Calculated properties

CoPd (No. 187); PET-OMat-S (machine-learned potential); cell volume per atom 13 Å³/atom
alpha-stannous selenide (No. 62), substitutional Al on the Sn site, doped with 6.25% aluminum; rev-vdW-DF2; lattice constant a 11.90 Å; unit cell dimension b 4.188 Å; unit cell dimension c 4.345 Å; mean distance between the dopant and its 3 nearest neighbours 2.444 Å; relative change in volume per atom -1.051 %